According to hybrid DFT (HSE06), Be2Al2O5 (space group C2/c) has a calculated band gap of 8.3 eV.

At the DFT (r2SCAN) level, MoS₈V₄ (space group Cm) shows a ΔEf of -1.1 eV/atom.

At the DFT (r2SCAN) level, the (1 0 2̄) surface of B₂Mo₂O₉ (space group P2₁/c) shows an E_surf of 0.2 J/m^2.

According to r2SCAN+U, CaFeScO4 (space group Pnma) has a calculated direct band gap of 2.13 eV.

According to DFT (r2SCAN), MnPd2 (space group P-3m1) has an atomic volume of 15 Å^3/atom.

According to DFT (r2SCAN), InMg₃N₃ (space group P2/m) has an atomic volume of 14 Å^3/atom.

According to DFT (r2SCAN), BaSrHf2N4 (space group P21/m) has a calculated direct band gap of 1.81 eV.

At the DFT (r2SCAN) level, Mg₃N₃Y (space group R3̄) shows a density ρ of 3.62 g/cc, a formation energy with respect to competing phases of 171 meV/atom and a crystal binding energy relative to isolated atoms of 4.42 eV/atom.

According to DFT (r2SCAN), IrO₄Pb (space group P1) has a bulk modulus of 95 GPa.

According to r2SCAN+U, Mg₆Mo₂O₉ (space group P1̄) has a G-modulus of 113 GPa and a Young's modulus of 275 GPa.

According to DFT (r2SCAN), As₂BaSr₂ (space group P3̄m1) has a net magnetic moment μ of 0.0 μB/atom.

According to r2SCAN+U, O₄RuV (space group I4₁md) has a density ρ of 5.88 g/cc and a D(EF) of 0.081 per eV per atom.